DFT results

| Formula | System | Method | Remark | Result |
|---|---|---|---|---|
| loss of one H atom from adsorbed CH3NCCH to the Ru(10-11) surface, leaving CH2NCCH* and H* | - | harmonic transition-state theory on RPBE//rev-vdW-DF2 | - | log10 of the forward rate constant in s⁻¹ (200 °C) 4.6; log10 of the forward rate constant in s⁻¹ (300 °C) 6.0; log10 of the forward rate constant in s⁻¹ (400 °C) 7.0; log10 of the backward rate constant in s⁻¹ (300 °C, per site at unit coverages) 6.9 |
| dissociation of adsorbed Al(C2H5)Cl2 into Al(C2H5)Cl* and Cl* on Al-terminated Al3Ti(110) | - | harmonic transition-state theory on r2SCAN+rVV10//rev-vdW-DF2 | the same calculation in rev-vdW-DF2 missed its lab check on barriers | log10 of the forward rate constant in s⁻¹ (200 °C) 10.4; log10 of the forward rate constant in s⁻¹ (300 °C) 10.8; log10 of the forward rate constant in s⁻¹ (400 °C) 11.1; log10 of the backward rate constant in s⁻¹ (300 °C, per site at unit coverages) 12.3; log10 of the reaction probability per collision from the gas (300 °C) 0.0 |
| reaction Ti(N(CH3)2)2Cl2* + Al* → Ti(N(CH3)2)2Cl* + AlCl* on Al-terminated γ-TiAl(110) | - | harmonic transition-state theory on RPBE//rev-vdW-DF2 | - | log10 of the forward rate constant in s⁻¹ (200 °C, per site at unit coverages) 8.2; log10 of the forward rate constant in s⁻¹ (300 °C, per site at unit coverages) 9.0; log10 of the forward rate constant in s⁻¹ (400 °C, per site at unit coverages) 9.6; log10 of the backward rate constant in s⁻¹ (300 °C, per site at unit coverages) -1.4 |
| hydrogen-transfer step CH3CH2OH* + Me-amd* → CH3CH2O* + HMe-amd* over Ni(111) | HMe-amd: N,N'-dimethylacetamidine, Me-amd: N,N'-dimethylacetamidinate | harmonic transition-state theory on optB88-vdW//rev-vdW-DF2 | the same calculation in rev-vdW-DF2 missed its lab check on barriers | log10 of the forward rate constant in s⁻¹ (200 °C, per site at unit coverages) 10.2; log10 of the forward rate constant in s⁻¹ (300 °C, per site at unit coverages) 10.3; log10 of the forward rate constant in s⁻¹ (400 °C, per site at unit coverages) 10.4; log10 of the backward rate constant in s⁻¹ (300 °C, per site at unit coverages) 10.0 |
| Langmuir–Hinshelwood step MoF6* + H* → MoF5* + HF* on the (321) surface of Mo precovered with 10.8 H per nm² | simulation cell of 1.11 nm² in the surface plane | harmonic transition-state theory on rev-vdW-DF2 | this method missed its lab check on clean surfaces' barriers; an adsorbed state may be short-lived; a ligand has nearly left the adsorbed molecule; the barrier may be too low, as DFT didn't follow the whole path; only an estimate, as no saddle converged; may be too fast, as any rise to the separated fragments isn't counted | log10 of the forward rate constant in s⁻¹ (200 °C, per site at unit coverages) -2.0; log10 of the forward rate constant in s⁻¹ (300 °C, per site at unit coverages) 0.8; log10 of the forward rate constant in s⁻¹ (400 °C, per site at unit coverages) 2.8 |
| dissociation of adsorbed NH2 into NH* and H* on Al-terminated RuAl(100) | - | harmonic transition-state theory on RPBE//rev-vdW-DF2 | - | log10 of the forward rate constant in s⁻¹ (200 °C) -1.7; log10 of the forward rate constant in s⁻¹ (300 °C) 0.9; log10 of the forward rate constant in s⁻¹ (400 °C) 2.8; log10 of the backward rate constant in s⁻¹ (300 °C, per site at unit coverages) 6.4 |
| AlClF2* → AlF2* + Cl* on Al/Ni-terminated NiAl(110) | - | harmonic transition-state theory on r2SCAN+rVV10//rev-vdW-DF2 | the same calculation in rev-vdW-DF2 missed its lab check on barriers; the saddle has no imaginary mode on a rigid slab | log10 of the forward rate constant in s⁻¹ (200 °C) 7.2; log10 of the forward rate constant in s⁻¹ (300 °C) 8.2; log10 of the forward rate constant in s⁻¹ (400 °C) 8.9; log10 of the backward rate constant in s⁻¹ (300 °C, per site at unit coverages) 11.1; log10 of the reaction probability per collision from the gas (300 °C) 0.0 |
| reaction Zr(N(CH3)2)2(Cp)* → Zr(N(CH3)2)2* + (Cp)* on Si-terminated ZrSi2(021) (axes c < a < b) | - | harmonic transition-state theory on r2SCAN+rVV10//rev-vdW-DF2 | the same calculation in rev-vdW-DF2 missed its lab check on barriers; the saddle has no imaginary mode on a rigid slab; the barrier may be far too high, as the path may not begin at the reactant's lowest pose; DFT didn't follow the whole path | log10 of the forward rate constant in s⁻¹ (200 °C) -5.7; log10 of the forward rate constant in s⁻¹ (300 °C) -2.2; log10 of the forward rate constant in s⁻¹ (400 °C) 0.2; log10 of the backward rate constant in s⁻¹ (300 °C, per site at unit coverages) 0.7 |
| CH3CH_ads → CH3C_ads + H_ads step on the Ru/Si-terminated surface of CsCl-type RuSi(110) | - | harmonic transition-state theory on r2SCAN+rVV10//rev-vdW-DF2 | the same calculation in rev-vdW-DF2 missed its lab check on barriers | log10 of the forward rate constant in s⁻¹ (200 °C) 11.6; log10 of the forward rate constant in s⁻¹ (300 °C) 11.9; log10 of the forward rate constant in s⁻¹ (400 °C) 12.1; log10 of the backward rate constant in s⁻¹ (300 °C, per site at unit coverages) 9.7 |
| the reaction CH3NH2* → CH2NH2* + H* on Si-terminated tetragonal WSi2(112) | - | harmonic transition-state theory on optB88-vdW//rev-vdW-DF2 | the same calculation in rev-vdW-DF2 missed its lab check on barriers | log10 of the forward rate constant in s⁻¹ (200 °C) -2.4; log10 of the forward rate constant in s⁻¹ (300 °C) 0.4; log10 of the forward rate constant in s⁻¹ (400 °C) 2.3; log10 of the backward rate constant in s⁻¹ (300 °C, per site at unit coverages) -0.3; log10 of the reaction probability per collision from the gas (300 °C) -5.9 |
| elementary step Al(C2H5)2* → Al(C2H5)* + C2H5* on RhAl(110) with mixed Al/Rh termination | - | harmonic transition-state theory on rev-vdW-DF2 | this method missed its lab check on barriers | log10 of the forward rate constant in s⁻¹ (200 °C) 11.2; log10 of the forward rate constant in s⁻¹ (300 °C) 11.5; log10 of the forward rate constant in s⁻¹ (400 °C) 11.7; log10 of the backward rate constant in s⁻¹ (300 °C, per site at unit coverages) 8.7 |
| decomposition of adsorbed Rh(CH2CHCH2)(CO) to adsorbed Rh(CH2CHCH2) and adsorbed CO on the Rh(111) surface | - | harmonic transition-state theory on RPBE//rev-vdW-DF2 | an earlier saddle may be higher | log10 of the forward rate constant in s⁻¹ (200 °C) 10.4; log10 of the forward rate constant in s⁻¹ (300 °C) 10.8; log10 of the forward rate constant in s⁻¹ (400 °C) 11.1; log10 of the backward rate constant in s⁻¹ (300 °C, per site at unit coverages) 11.1 |
| reaction cyclo[CH(SiCl3)CHCHCHCH]* → cyclo[CH(SiCl2)CHCHCHCH]* + Cl* on Ni/Si-terminated NiSi(010) (axes b < a < c) | - | harmonic transition-state theory on r2SCAN+rVV10//rev-vdW-DF2 | the same calculation in rev-vdW-DF2 missed its lab check on barriers | log10 of the forward rate constant in s⁻¹ (200 °C) -2.8; log10 of the forward rate constant in s⁻¹ (300 °C) 0.0; log10 of the forward rate constant in s⁻¹ (400 °C) 2.0; log10 of the backward rate constant in s⁻¹ (300 °C, per site at unit coverages) -9.6; log10 of the reaction probability per collision from the gas (300 °C) 0.0 |
| the reaction CH3NHCH* → CH3NHC* + H* on Al/Co-terminated CoAl(110) | - | harmonic transition-state theory on r2SCAN+rVV10//rev-vdW-DF2 | the same calculation in rev-vdW-DF2 missed its lab check on barriers; the saddle is mainly another motion than the bond's breaking; the slab's lower magnetic state isn't used | log10 of the forward rate constant in s⁻¹ (200 °C) 9.5; log10 of the forward rate constant in s⁻¹ (300 °C) 10.2; log10 of the forward rate constant in s⁻¹ (400 °C) 10.7; log10 of the backward rate constant in s⁻¹ (300 °C, per site at unit coverages) -1.1 |
| decomposition of adsorbed CH3CO to adsorbed CH3 and adsorbed CO on the W(110) surface | - | harmonic transition-state theory on rev-vdW-DF2 | this method missed its lab check on barriers | log10 of the forward rate constant in s⁻¹ (200 °C) -1.8; log10 of the forward rate constant in s⁻¹ (300 °C) 0.9; log10 of the forward rate constant in s⁻¹ (400 °C) 2.8; log10 of the backward rate constant in s⁻¹ (300 °C, per site at unit coverages) 0.4 |
| the reaction cyclo[C(O)CHCHCHCHCHCHCH]* + O* → cyclo[C(O)CCHCHCHCHCHCH]* + OH* on Cu(111) | - | harmonic transition-state theory on r2SCAN+rVV10//rev-vdW-DF2 | the same calculation in rev-vdW-DF2 missed its lab check on barriers | log10 of the forward rate constant in s⁻¹ (200 °C, per site at unit coverages) 0.9; log10 of the forward rate constant in s⁻¹ (300 °C, per site at unit coverages) 3.1; log10 of the forward rate constant in s⁻¹ (400 °C, per site at unit coverages) 4.6; log10 of the backward rate constant in s⁻¹ (300 °C, per site at unit coverages) 4.9 |
| the reaction cyclo[CH(SiH)CHCHCHCH]* → (Cp)* + SiH* on Si-terminated C54-TiSi2(111) | - | harmonic transition-state theory on RPBE//rev-vdW-DF2 | - | log10 of the forward rate constant in s⁻¹ (200 °C) 5.5; log10 of the forward rate constant in s⁻¹ (300 °C) 6.7; log10 of the forward rate constant in s⁻¹ (400 °C) 7.6 |
| dissociation of Mo(NH)F4* into MoF4* and NH* on Mo/N-terminated β-Mo2N(001) | - | harmonic transition-state theory on RPBE//rev-vdW-DF2 | - | log10 of the forward rate constant in s⁻¹ (200 °C) -4.1; log10 of the forward rate constant in s⁻¹ (300 °C) -1.0; log10 of the forward rate constant in s⁻¹ (400 °C) 1.1; log10 of the backward rate constant in s⁻¹ (300 °C, per site at unit coverages) -0.2 |
| dissociation of adsorbed SiFI into SiF* and I* on Si-terminated TaSi2(10-12) | - | harmonic transition-state theory on optB88-vdW//rev-vdW-DF2 | the same calculation in rev-vdW-DF2 missed its lab check on barriers | log10 of the forward rate constant in s⁻¹ (200 °C) 11.6; log10 of the forward rate constant in s⁻¹ (300 °C) 11.8; log10 of the forward rate constant in s⁻¹ (400 °C) 11.9 |
| reaction Hacac* → acac* + H* on Sc/Si-terminated ScSi(010) (axes c < a < b) | Hacac: acetylacetone (enol), acac: acetylacetonate | harmonic transition-state theory on optB88-vdW//rev-vdW-DF2 | the same calculation in rev-vdW-DF2 missed its lab check on barriers; the program warned about an electronic state | log10 of the forward rate constant in s⁻¹ (200 °C) 6.0; log10 of the forward rate constant in s⁻¹ (300 °C) 7.2; log10 of the forward rate constant in s⁻¹ (400 °C) 8.1; log10 of the backward rate constant in s⁻¹ (300 °C, per site at unit coverages) -1.3; log10 of the reaction probability per collision from the gas (300 °C) 0.0 |
| *AlHI2 → *AlHI + *I on theta-CuAl2(001) (Al-terminated) | - | harmonic transition-state theory on optB88-vdW//rev-vdW-DF2 | the same calculation in rev-vdW-DF2 missed its lab check on barriers | log10 of the forward rate constant in s⁻¹ (200 °C) 11.0; log10 of the forward rate constant in s⁻¹ (300 °C) 11.3; log10 of the forward rate constant in s⁻¹ (400 °C) 11.4; log10 of the backward rate constant in s⁻¹ (300 °C, per site at unit coverages) 11.8; log10 of the reaction probability per collision from the gas (300 °C) 0.0 |
| surface reaction Al(C2H5)2(ads) + IrCl(CO)3(ads) → Al(C2H5)2Cl(ads) + Ir(CO)3(ads) on Al/Ir-terminated IrAl(110) | - | harmonic transition-state theory on r2SCAN+rVV10//rev-vdW-DF2 | the same calculation in rev-vdW-DF2 missed its lab check on barriers; only an estimate, as no saddle converged | log10 of the forward rate constant in s⁻¹ (200 °C, per site at unit coverages) 11.4; log10 of the forward rate constant in s⁻¹ (300 °C, per site at unit coverages) 12.0; log10 of the forward rate constant in s⁻¹ (400 °C, per site at unit coverages) 12.4; log10 of the backward rate constant in s⁻¹ (300 °C, per site at unit coverages) 5.5 |
| CH2C(C)CH(ads) → CH2CC(ads) + CH(ads) on Si-terminated t-MoSi2(112) | - | harmonic transition-state theory on rev-vdW-DF2 | this method missed its lab check on barriers; the surface itself rearranges | log10 of the forward rate constant in s⁻¹ (200 °C) -8.0; log10 of the forward rate constant in s⁻¹ (300 °C) -4.2; log10 of the forward rate constant in s⁻¹ (400 °C) -1.5; log10 of the backward rate constant in s⁻¹ (300 °C, per site at unit coverages) -0.6 |
| the reaction CH3CHCH* → CH3CCH* + H* on Si-terminated CoSi2(111) | - | harmonic transition-state theory on RPBE//rev-vdW-DF2 | - | log10 of the forward rate constant in s⁻¹ (200 °C) 3.6; log10 of the forward rate constant in s⁻¹ (300 °C) 5.3; log10 of the forward rate constant in s⁻¹ (400 °C) 6.5; log10 of the backward rate constant in s⁻¹ (300 °C, per site at unit coverages) 4.4 |